First-principles data

compound, system, theory, remark, result
N dangling bond (backed by three Ga) with added H near the interface of SiO2 on GaN(1-100), 0.9 Å from interface 2 on the GaN side, r2SCAN meta-GGA, one site in one model; this method missed its lab check, "equilibrium N-H bond length, charge state 0 1.024 Å; harmonic N-H stretch frequency at charge 0 3395 cm^-1; anharmonic N–H stretching frequency, charge state 0 3247 cm^-1; harmonic ν̃(N–D) for defect charge 0 2481 cm^-1; N-D local vibrational mode (LVM) frequency with anharmonic correction, charge state 0 2401 cm^-1"
an N dangling bond (backed by two Si) with added H near the interface of Si3N4 on Si(001), 1.4 Å into the amorphous Si3N4 from interface 2, r2SCAN meta-GGA, one site in one model; this method missed its lab check, "equilibrium N-H bond length, charge state 0 1.011 Å; harmonic N-H stretch frequency at charge 0 3543 cm^-1; anharmonic N–H stretching frequency, charge state 0 3391 cm^-1; harmonic ν̃(N–D) for defect charge 0 2589 cm^-1; N-D local vibrational mode (LVM) frequency with anharmonic correction, charge state 0 2507 cm^-1"
N dangling bond (backed by three Ga) with added H near the interface of Al2SiO5 on GaN(0001), "depth 1.3 Å in the GaN, N-polar (000-1) face against Al2SiO5, interface 2", r2SCAN meta-GGA, one site in one model; this method missed its lab check, "equilibrium N-H bond length, charge state 0 1.022 Å; harmonic N-H stretch frequency at charge 0 3415 cm^-1; anharmonic N–H stretching frequency, charge state 0 3265 cm^-1; harmonic ν̃(N–D) for defect charge 0 2495 cm^-1; N-D local vibrational mode (LVM) frequency with anharmonic correction, charge state 0 2415 cm^-1"
gaseous Hnacnac, "name: N,N'-dimethyl-2,4-pentanediimine (enamine)", ωB97X-D3(BJ), -, length of the N–H bond 1.024 Å
gaseous HiPr-amd⁺, "doublet, cation of: N,N'-diisopropylacetamidine", ωB97X-D3(BJ), -, length of the N–H bond 1.013 Å
an O vacancy with added NH near the interface of amorphous SiO2 on amorphous InGaZnO4 (model 2), 5.7 Å into the amorphous SiO2 from interface 2, r2SCAN meta-GGA, one site in one model; this method missed its lab check, "equilibrium N-H bond length, charge state 0 1.008 Å; harmonic N-H stretch frequency at charge 0 3604 cm^-1; anharmonic N–H stretching frequency, charge state 0 3464 cm^-1; harmonic ν̃(N–D) for defect charge 0 2633 cm^-1; N-D local vibrational mode (LVM) frequency with anharmonic correction, charge state 0 2558 cm^-1"
C dangling bond (backed by three Si) with added NH2 near the interface of SiO2 on the polar faces of 4H-SiC, "interface 2 (SiO2 on the carbon face, (000-1), of 4H-SiC), 0.9 Å into the 4H-SiC", r2SCAN meta-GGA, one site in one model; this method missed its lab check, "equilibrium N-H bond length, charge state 0 1.011 Å; harmonic N-H stretch frequency at charge 0 3520 cm^-1; anharmonic N–H stretching frequency, charge state 0 3355 cm^-1; harmonic ν̃(N–D) for defect charge 0 2572 cm^-1; N-D local vibrational mode (LVM) frequency with anharmonic correction, charge state 0 2484 cm^-1"
O vacancy with added NH near the interface of Si4O5N2 on Si(001), "0.3 Å deep in a-Si4O5N2, measured from interface 1", r2SCAN meta-GGA, one site in one model; this method missed its lab check, "equilibrium N-H bond length, charge state 0 1.023 Å; harmonic N-H stretch frequency at charge 0 3320 cm^-1; anharmonic N–H stretching frequency, charge state 0 3104 cm^-1; harmonic ν̃(N–D) for defect charge 0 2426 cm^-1; N-D local vibrational mode (LVM) frequency with anharmonic correction, charge state 0 2312 cm^-1"
"O-vacancy defect with NH added, near the a-Al2O3/a-In3GaZn2O8 heterointerface", "0.4 Å deep in a-Al2O3, measured from interface 1", r2SCAN meta-GGA, one site in one model; this method missed its lab check, "equilibrium N-H bond length, charge state 0 1.018 Å; harmonic N-H stretch frequency at charge 0 3422 cm^-1; anharmonic N–H stretching frequency, charge state 0 3251 cm^-1; harmonic ν̃(N–D) for defect charge 0 2500 cm^-1; N-D local vibrational mode (LVM) frequency with anharmonic correction, charge state 0 2409 cm^-1"